Calculated properties

When the point defect Au_Cd in Cd2HgO3 (space group R-3m, No. 166) (1-in-8 replacement) is calculated with DFT-PBEsol, the substitution energy is 2.81 eV.

We ran DFT (r2SCAN) on a (10-10)-oriented AuAg surface (space group P-3m1, No. 164) (film 9.9 angstroms in thickness) (remark: doubtful: the cells may differ in a second way, such as a distortion that only some of them made, so their differences needn't come from the stated change) and found that its mean distance to the nearest neighbour is 2.853 Å, its distance between the film's outermost nuclei is 8.483 Å and its shortest distance between two atoms is 2.832 Å.

We ran r²SCAN+SOC on In substituting for Sb in BaSbAs2 (space group C2/m) (1 in 8) and found that its density of states within about 0.4 eV of the Fermi level is 0.173 states/eV per atom.

When a (110)-oriented Mn3Co5Ni2 surface (space group P4/mmm, No. 123) (film 6.9 angstroms in thickness) is calculated with hybrid DFT (HSE06) (remark: not the ground state; doubtful: it includes the strain energy of another functional's geometry), the surface energy is 0.46 J/m2.

When a (101) film of EuRu2As2 (thickness: approx. 8 Å) is calculated with DFT (r2SCAN), the work function is 4.61 eV.

We ran HISS on Ga substituting for Al in V7Al (space group R-3m) (1 in 4) (remark: doubtful: the cell isn't fully relaxed) and found that its density of states within about 0.4 eV of the Fermi level is 0.645 states/eV per atom.

We ran hybrid DFT (HSE06) on a (110) film of Y3Zn2Ga (about 8 Å thick, with Sn for the outermost Ga) and found that its work function is 3.83 eV.

When HfLi3AuHg (space group P3m1, No. 156) is calculated with DFT-PBEsol (remark: doubtful: the cell and its end members may not have kept one structure), the energy of mixing from HfAu4Hg and HfLi4Hg in the C2/m structure is -240.9 meV/atom.